Crystal  Symmetry  measured  Functional  Remark  E$_f$ [eV per atom]
Ti$_2$WTa  No. 225  -  PET-MAD-S 1.6 (machine-learned potential)  -  0.07
WTa2Pt  P4/mmm  -  r2SCAN meta-GGA  -  -0.30
Al$_2$SbP  No. 166  -  PET-OMAD-S (machine-learned potential)  -  -0.17
Nb2RuC  P63/mmc  -  GGA-PBE  doubtful: it includes the strain energy of another functional's geometry  -0.38
CdPbSe$_2$  No. 166  -  GGA-PBEsol  -  -0.50
MoTiN  No. 160  -  GGA-PBEsol  -  -0.91
SnZnY  No. 194  -  PBEsol+SOC  doubtful: it includes the strain energy of another functional's geometry  -0.60
PtCoO2  R-3m  -  GGA-PBEsol  -  -0.91
ZnSiO$_3$  No. 167  ZnSiO3 (phase not stated): formation enthalpy -1262 kJ/mol  GGA-PBEsol  -  -1.99
SnGeO4  Cmmm  -  DFT-LDA  doubtful: it includes the strain energy of another functional's geometry  -1.99
InBN$_2$  No. 115  -  GGA-PBE  -  0.08
fluorite-type Ga$_2$Au  -  -  PET-OMAD-S (machine-learned potential)  -  -0.24
InP$_3$  No. 166  -  r2SCAN meta-GGA  -  -0.15
hexagonal LiI  -  LiI (cubic, Fm-3m): formation enthalpy -271 kJ/mol, or -1.4 eV/atom  PET-OMAD-S (machine-learned potential)  -  -1.33
Ga$_8$CaSr  No. 65  -  PET-OMAD-S (machine-learned potential)  -  -0.41
AlTiC2  R-3m  -  r2SCAN meta-GGA  -  -0.24
TaTl$_3$Se$_4$  No. 217  -  GGA-PBEsol  -  -0.51
TaRuCo2  P4/mmm  -  r2SCAN meta-GGA  -  -0.10
Ga2AlP2Sb  Cm  -  rSCAN  doubtful: it includes the strain energy of another functional's geometry  -0.44
wurtzite ZnSe  -  ZnSe (F-43m): formation enthalpy -163 kJ/mol (298 K)  MACE-MPA-0 (machine-learned potential)  -  -0.73
HfTiC$_2$  No. 141  -  GGA-PBEsol  -  -0.91
CdPb$_2$S$_3$  No. 164  -  GGA-PBEsol  -  -0.53
V$_2$ZrC$_3$  No. 139  -  GGA-PBEsol  -  -0.47
MgGeN$_2$  No. 166  -  PET-OMAD-S (machine-learned potential)  -  -0.52